[HSE06] α-quartz silica in P3_221, Sc at the Si position, charge 0, spin 1/2, about C1 symmetry, nucleus: Sc with 4 O at 1.89 to 2.11 Å, part of the defect, 2.11 Å from the atom with the most spin (remark: HSE06, which gave the structure, may spread the hole too far): atomic spin population (Voronoi partitioning) = -0.017 electrons, spin-up minus spin-down s occupation in the atom's PAW sphere = -0.002 electrons, Np↑ − Np↓ in the atom's PAW sphere = -0.003 electrons, d contribution to the site's PAW-sphere spin magnetisation = -0.018 electrons
[DD-PBE0 on HSE06 geometries] zinc-blende gallium phosphide in F-43m, Ga vacancy, charge -2, spin 1/2, about C3v symmetry, nucleus: Ga with 4 P at 2.32 to 2.39 Å, 4.48 Å from the atom with the most spin, mean of 6 alike: atomic spin population (Voronoi partitioning) = 0.000 electrons
[r2SCAN on HSE06 geometries] diamond cubic silicon, Os in an interstitial position, charge +1, spin 1/2, about D2d symmetry, nucleus: Si with 4 Si at 2.33 to 2.36 Å, 4.79 Å from the atom with the most spin, mean of 4 alike (remark: sensitive to the k-mesh): atomic spin population (Voronoi partitioning) = 0.001 electrons
[DD-PBE0 on HSE06 geometries] monoclinic HfO2 in P21/c, Ru on Hf's site, charge +2, spin 1, about C1 symmetry, nucleus: Ru with 7 O at 1.85 to 2.13 Å, part of the defect and with the most spin: atomic spin population (Voronoi partitioning) = 1.359 electrons
[DD-PBE0 on HSE06 geometries] 4H-silicon carbide, complex of B at the C position and B at the C position, 4H polytype, charge -1, spin 1/2, on the quasi-cubic site of C and the quasi-cubic site of C, about Cs symmetry, nucleus: Si with 2 C at 1.87 to 1.88 Å and 2 B at 1.96 Å, 1.96 Å from the atom with the most spin: atomic spin population (Voronoi partitioning) = 0.101 electrons
[PBEsol on HSE06 geometries] β-silicon nitride in P6_3/m, Cr at the Si position, charge -1, spin 3/2, about Cs symmetry, nucleus: Cr with 4 N at 1.89 to 1.91 Å, part of the defect and with the most spin: atomic spin population (Voronoi partitioning) = 2.564 electrons
[PBEsol on HSE06 geometries] sinoite (disilicon dinitride oxide), complex of H in an interstitial position and Al at the Si position, charge -1, spin 1/2, about C1 symmetry, nucleus: Si with 1 O at 1.64 Å and 3 N at 1.68 to 1.74 Å, 3.1 Å from the atom with the most spin (remark: this charge is never the stable one): atomic spin population (Voronoi partitioning) = 0.002 electrons
[PBEsol on HSE06 geometries] zinc-blende Si0.5Ge0.5, F in an interstitial position, an ordered alloy, charge 0, spin 1/2, about Cs symmetry, nucleus: Si with 4 Ge at 2.38 to 2.40 Å, 5.51 Å from the atom with the most spin (remark: this charge is never the stable one): atomic spin population (Voronoi partitioning) = 0.023 electrons
[r2SCAN on HSE06 geometries] ZB indium phosphide, O at the P position, charge 0, spin 1/2, about Td symmetry, nucleus: In with 4 P at 2.56 to 2.58 Å, 6.38 Å from the atom with the most spin, mean of 12 alike: atomic spin population (Voronoi partitioning) = 0.008 electrons
[DD-PBE0 on HSE06 geometries] HfSiO4 in I41/amd, vacancy of O, charge -1, spin 1/2, about Cs symmetry, nucleus: Hf with 7 O at 2.11 to 2.26 Å, 3.36 Å from the atom with the most spin (remark: this charge is never the stable one): atomic spin population (Voronoi partitioning) = 0.223 electrons